Computed values

r²SCAN gives tetragonal Mg$_2$AgIn$_8$ (P4/mmm, no. 123) a ΔH$_f$ of -0.04 eV/atom.
r²SCAN gives tetragonal La$_5$Ni$_2$Ga (I4/mcm, no. 140) a ΔH$_f$ of -0.32 eV/atom.
r²SCAN predicts that orthorhombic Nd$_3$Ag$_4$Sn$_4$ (Immm, no. 71) has a ΔH$_f$ of -0.61 eV/atom.
r2SCAN+rVV10 gives monoclinic Cu2 K2 Te4 U1 (C2/m) a ΔH$_f$ of -0.87 eV/atom.
r²SCAN predicts that triclinic Ni$_2$Zn$_{13}$ (P-1, no. 2) has a ΔH$_f$ of -0.08 eV/atom.
r²SCAN gives orthorhombic V$_4$Mn$_3$Ir (Pmmm, no. 47) a ΔH$_f$ of -0.29 eV/atom.
r2SCAN+rVV10 predicts that monoclinic C$_{13}$H$_9$ClOS (P2$_1$, no. 4) has a ΔH$_f$ of -0.04 eV/atom.
r²SCAN predicts that HfZr2Ni2Pd2P4 (Pm) has a ΔH$_f$ of -1.06 eV/atom.
r²SCAN gives tetragonal TaAu$_8$ (I4/mmm, no. 139) a ΔH$_f$ of 0.04 eV/atom.
r²SCAN predicts that tetragonal CaAu$_4$Al$_3$ (P4/mmm, no. 123) has a ΔH$_f$ of -0.50 eV/atom.
r²SCAN gives tetragonal Zr$_4$TaZn$_5$ (P4/mmm, no. 123) a ΔH$_f$ of -0.22 eV/atom.
r²SCAN gives monoclinic MnPd$_6$Cu$_2$ (C2/m, no. 12) a ΔH$_f$ of -0.20 eV/atom.
r2SCAN+U+rVV10 gives monoclinic VBrF (C2/m, no. 12) a ΔH$_f$ of -2.02 eV/atom.
r2SCAN+rVV10 gives KICl4 (I4/mcm) a ΔH$_f$ of -1.05 eV/atom. In the lab, KICl4 (monoclinic, H0_10, P21/c) shows a formation enthalpy of -570 kJ/mol (298 K).
r²SCAN predicts that monoclinic Ni$_6$Ir$_2$Si (C2/m, no. 12) has a ΔH$_f$ of -0.14 eV/atom.
r²SCAN gives monoclinic Hf$_8$Sb$_2$As (C2/m, no. 12) a ΔH$_f$ of -0.49 eV/atom.